{"formula": "ordered Ga0.375Al0.625Sb0.875As0.125", "sg": "P1", "xc": "PBE+D3", "remark": "doubtful: it includes the strain energy of another functional's geometry", "mixing enthalpy with respect to Cm Ga3Al5Sb8 and Cm Ga3Al5As8 [meV atom⁻¹]": 12.97}